Computed values

Hf0.5Zr0.5O2:Gd (Pca2₁, 6.25% cation-site substitution, 1.56% of O sites vacant for charge balance), (001) film, -1% biaxial strain, one Hf15Zr15Gd2O63 SQS, lowest-barrier unconstrained switching path found, 32 f.u. by HSE06 on r2SCAN+rVV10 geometries (remark: not checked against measurements) => switching barrier 33.2 meV per formula unit
polar orthorhombic (Pca21) ZrO2 with Ba on 9.38% of the cation sites and compensating vacancies on 4.69% of the O sites, stress-free, one quasi-random Zr29Ba3O61 cell, uniform polarization reversal with oxygen crossing the cation planes, through Pbcm by r2SCAN+rVV10 (remark: not checked against measurements; the polar phase is strongly distorted; includes an atom's hop to another site) => switching barrier 90.7 meV per formula unit, energy of the reversed state relative to the start, with the dopants left in place -19.0 meV per formula unit, spontaneous polarization (half the charge switched along c) 66.9 μC/cm²
w-AlN:Er with Er at 50% of cation sites, fully relaxed, one Al24Er24N48 SQS, lowest unconstrained polarization switching pathway found for 48 f.u. by HSE06 on r2SCAN+rVV10 geometries (remark: not checked against measurements) => switching barrier 35.5 meV per formula unit
Y-doped polar orthorhombic (Pca2_1) Hf0.5Zr0.5O2 with Y on 6.25% of cation sites, compensating vacancies on 1.56% and uncompensated vacancies on 1.56% of the O sites, fully relaxed, one Hf15Zr15Y2O62 SQS, lowest unconstrained polarization switching pathway found for 32 f.u. by DFT (LDA) (remark: not checked against measurements; its saddle is one of uniform reversal; a path that begins at a vacancy wasn't tried) => switching barrier 28.0 meV per formula unit